Computed values

decomposition of surface-bound CCHCHCCHCHC to surface-bound CCHCHCCHCC and hydrogen adatom on Rh(211) / harmonic transition-state theory on RPBE//rev-vdW-DF2 / log10(kf/s⁻¹) at 200 °C: 0.7 / log10(kf/s⁻¹) at 300 °C: 2.9 / log10(kf/s⁻¹) at 400 °C: 4.5 / log10 of the backward rate constant in site⁻¹ s⁻¹ at 300 °C and unit coverages: 7.9
dissociation of adsorbed cyclo[CH(SiCl3)CHCHCHCH] into cyclo[CH(SiCl2)CHCHCHCH]* and Cl* on Ni/Si-terminated NiSi(111) / harmonic transition-state theory on optB88-vdW//rev-vdW-DF2 (remark: the same calculation in rev-vdW-DF2 missed its lab check on barriers) / log10(kf/s⁻¹) at 200 °C: 1.5 / log10(kf/s⁻¹) at 300 °C: 3.5 / log10(kf/s⁻¹) at 400 °C: 4.9 / log10 of the backward rate constant in site⁻¹ s⁻¹ at 300 °C and unit coverages: -5.9 / base-10 logarithm of the reactive sticking coefficient at 300 °C: -0.2
loss of one O atom from adsorbed WO2Cl2 to the surface, forming WOCl2* and O*, on Si-terminated WSi2(112) in the tetragonal phase / harmonic transition-state theory on rev-vdW-DF2 (remark: this method missed its lab check on barriers; an earlier saddle may be higher; it probably has a faster way to split) / log10(kf/s⁻¹) at 200 °C: 1.3 / log10(kf/s⁻¹) at 300 °C: 3.3 / log10(kf/s⁻¹) at 400 °C: 4.8 / base-10 logarithm of the reactive sticking coefficient at 300 °C: 0.0
the reaction RuH2(PF3)* → RuH(PF3)* + H* on Al-terminated RuAl(100) / harmonic transition-state theory on optB88-vdW//rev-vdW-DF2 (remark: the same calculation in rev-vdW-DF2 missed its lab check on barriers) / log10(kf/s⁻¹) at 200 °C: 3.1 / log10(kf/s⁻¹) at 300 °C: 4.9 / log10(kf/s⁻¹) at 400 °C: 6.3 / log10 of the backward rate constant in site⁻¹ s⁻¹ at 300 °C and unit coverages: 10.1
decomposition of surface-bound BH2 to surface-bound BH and hydrogen adatom on Ru(10-11) / harmonic transition-state theory on r2SCAN+rVV10//rev-vdW-DF2 (remark: the same calculation in rev-vdW-DF2 missed its lab check on barriers) / log10(kf/s⁻¹) at 200 °C: 12.2 / log10(kf/s⁻¹) at 300 °C: 12.4 / log10(kf/s⁻¹) at 400 °C: 12.5 / log10 of the backward rate constant in site⁻¹ s⁻¹ at 300 °C and unit coverages: 8.4
the reaction CHNH2* → NH2* + CH* on Mo(110) / harmonic transition-state theory on rev-vdW-DF2 (remark: this method missed its lab check on barriers) / log10(kf/s⁻¹) at 200 °C: 7.4 / log10(kf/s⁻¹) at 300 °C: 8.5 / log10(kf/s⁻¹) at 400 °C: 9.3 / log10 of the backward rate constant in site⁻¹ s⁻¹ at 300 °C and unit coverages: -4.1
elementary step Ti(C2H5)Cl3* + H* ⟶ TiCl3* + C2H6* on Al-terminated γ-phase TiAl(110) / harmonic transition-state theory on RPBE//rev-vdW-DF2 (remark: a much lower path may exist) / log10 k_fwd (s⁻¹ per site, unit coverages) at 200 °C: 1.8 / log10 k_fwd (s⁻¹ per site, unit coverages) at 300 °C: 3.9 / log10 k_fwd (s⁻¹ per site, unit coverages) at 400 °C: 5.4
the reaction BCl* + H* → HCl* + B* on W(110) / harmonic transition-state theory on optB88-vdW//rev-vdW-DF2 (remark: the same calculation in rev-vdW-DF2 missed its lab check on barriers; the path may rise further; only an estimate, as no saddle converged) / log10 k_fwd (s⁻¹ per site, unit coverages) at 200 °C: -5.6 / log10 k_fwd (s⁻¹ per site, unit coverages) at 300 °C: -2.1 / log10 k_fwd (s⁻¹ per site, unit coverages) at 400 °C: 0.4